Computed values

According to PBE+D3(BJ), Sn2MgO3 (#12) has a mean atomic volume of 17.3 Å3/atom. According to DFT (PBEsol), Li4S3O (#156) (remark: doubtful: the cell and its end members may not have kept one structure) has an enthalpy of mixing ΔH_mix from the P63/mmc end members LiO and LiS of 45.73 meV atom⁻¹. According to DFT (PBEsol), an Al3InSc2N6(10-10) slab (#157) (14.8 Å film) has a calculated lowest direct bandgap of 2.118 eV. According to r2SCAN+D4, a sheet of Al2SeS (P63mc) (1 layer) has an EA of 3.92 eV. According to DFT (PBE), a L12 Ni3Si(111) slab (6.1 Å film) has an average DOS within approximately ±0.2 eV of the Fermi level of 1.027 states/eV per atom. At the DFT (PBEsol) level, KB3H3 (#225) shows a formation energy per atom of -0.29 eV/atom. At the WC level, an ordered Cd0.5Hg0.5Te(11-20) slab (#160) (6.9 Å film) (remark: doubtful: it includes the strain energy of another functional's geometry) shows a surface formation energy of 0.29 J/m². At the rev-vdW-DF2 level, V_N (q = 0) (site 2 of 3) in ordered Ta0.2Nb0.8N (#187) (40-atom cell, from the pure elements) (remark: doubtful: it includes the strain energy of another functional's geometry) shows a formation energy E_f of 4.83 eV.